Computed values

| Crystal | Space group | Case | Theory | Remark | Result |
|---|---|---|---|---|---|
| otherwise clean Si0.25Ge0.75(001)-2×1 | - | band of the Si-H stretch of SiH bonded to two Ge and Si (one mode per cell) at the reacting site before the step Cl* + H* → HCl(g) (at neighbouring atoms of two dimers in one row (Si-Cl and Si-H)), 2.5 nm² cell | PBEsol | not checked against measurements | IIR per cell (E ⊥ surface) 9.5 km/mol |
| Si0.5Ge0.5(100)-p(2×2) (clean, asymmetric-dimer model) | - | N atom (bonded to H and 2 Si, and to Si of the surface) of intact adsorbed SiMe3(NHSiMe3), surface coverage 0.82 nm⁻² | r2SCAN on r2SCAN+rVV10 geometries | one random arrangement of the alloy | Bader charge on N in the ground state -2.00 e; atoms-in-molecules (AIM) charge on N with the core vacancy present and its charge counted -1.66 e; Bader electron gain ΔN of the adsorbate in response to core ionization (overestimates the transferred charge) 0.23 |
| W(CH3)6(gas) + NH3(gas) → W(solid) + HCN(gas) + 5 CH4(gas) | - | - | RPBE//rev-vdW-DF2 | this method missed its lab check, putting depositions too far uphill | electronic energy change of the reaction, ΔE -4.61 eV; Gibbs reaction energy at 200 °C, all gases at 1 bar each -7.22 eV; Gibbs reaction energy at 300 °C, all gases at 1 bar each -7.73 eV; Gibbs reaction energy at 400 °C, all gases at 1 bar each -8.23 eV |
| C | Fd-3m | Se on C's site, charge -1, spin 1/2, about Cs symmetry, nucleus: C with 3 C at 1.51 to 1.52 Å and 1 Se at 1.87 Å, 1.87 Å from the atom with the most spin, the higher in isotropic coupling's size of 2 such | DD-PBE0 on HSE06 geometries | this charge is never the stable one; probably depends on the cell's size | ¹³C Fermi contact term a 140 MHz; dipolar ¹³C hyperfine coupling constant T (A∥ = a_iso + 2T) 8.54 MHz; Voronoi spin population of the atom 0.089 electrons |
| H interstitial near the amorphous HfO2/monolayer WS2 interface | - | 0.4 Å into monolayer WS2 from interface 1, bonded to 1 O in charge state +1 and to 1 Hf in charge state -1 | HISS | one site in one model; its depth differs with its charge; the same calculation in HSE06 missed its lab check | U_eff (q = 0) -3.45 eV |
| an antiparallel bilayer of CaI2 in AbC AcB stacking | - | sites lettered from the bottom, anions in capitals | r2SCAN+rVV10 | not checked against measurements | Γ-point valence band edge referenced to the upper vacuum level -7.007 eV; VBM weight on layer 1 from the bottom 43 %; VBM weight on layer 2 from the bottom 57 %; vacuum-aligned CBM at M (top-side vacuum reference) -2.767 eV; contribution of layer 1 from the bottom to the conduction band minimum 59 %; contribution of layer 2 from the bottom to the conduction band minimum 41 % |
| bare rutile TiO2(110) | - | ligand transfer O* + Hacnac → O-H* + acnac* (acnac = 4-iminopent-2-en-2-olate), which hands acnac to a top Ti atom (originally bonded to 5 O), 1.15 nm² cell | transition-state theory on HSE06-D3(BJ)//r2SCAN+rVV10 | not checked against measurements; sensitive to the slab's thickness | log10 k_ads→TS (s⁻¹) at 150 °C, adsorbed state as reactant 6.7; log10 k_ads→TS (s⁻¹) at 250 °C, adsorbed state as reactant 7.8; log10 k_ads→TS (s⁻¹) at 350 °C, adsorbed state as reactant 8.6 |
| the aqueous cleavage of the Si-N bond of SiF3-NHSiF3 (a cluster model of silicon nitride) by F⁻ | - | 3 further explicit waters, etchant at 1 mol/L, associative path | ωB97M-V/SMD//B3LYP-D4 | this method missed its lab check | ΔG_TS4 relative to the sum of the isolated reactants (Si-N scission, T = 25 °C) -49.9 kJ/mol; Gibbs energy ΔG of the post-reactive complex relative to the reactants at infinite separation (25 °C) -71.5 kJ/mol |
| bare Cu2O(111) | - | surface Cu atom (bonded to H and O, and to 2 Si of the adsorbate; 0.1 Å below the adsorbate-free surface's top heavy atom) beside reacted Si2H6 (split into SiH3 (on Cu and O) and SiH3 (on Cu)), coverage 0.81 per nm² | r2SCAN on r2SCAN+rVV10 geometries | another termination may be more stable; the surface is metastable, as it has a lower form; includes a rearrangement of the slab; other products may be lower | Bader charge on Cu in the ground state 0.28 e; atoms-in-molecules (AIM) charge on Cu with the core vacancy present and its charge counted 0.83 e |
| F diffusion along the Σ13 (510)[001] symmetric tilt grain boundary in bcc Mo | - | - | PBEsol | the same calculation in r2SCAN missed its lab check | energy of the segregated solute minus that at its most stable site in bulk Mo -2.82 eV |
| zinc-blende GaAs | - | missing As atom next to a Cu-for-Ga substitution, charge -1, atom: Cu with 3 As at 2.30 to 2.31 Å, part of the defect | HSE06 ΔSCF on r2SCAN geometries | such values missed their lab check, which had only other elements; one k-point can split like atoms by about 0.3 eV | Cu 2p BE shift referenced to the copper-on-gallium defect with charge -2 0.46 eV |
| 4H-SiC | P63mc | Ga-for-Si substitution next to a C-on-Si antisite, 4H polytype, charge 0, spin 1/2, on the hexagonal site of Si and the quasi-cubic site of Si, about Cs symmetry, nucleus: C with 4 Si at 1.89 Å, 6.3 Å from the atom with the most spin, mean of 2 alike | PBEsol on HSE06 geometries | - | ¹³C Fermi contact term a 2.40 MHz; dipolar ¹³C hyperfine coupling constant T (A∥ = a_iso + 2T) 3.10 MHz; Voronoi spin population of the atom 0.028 electrons |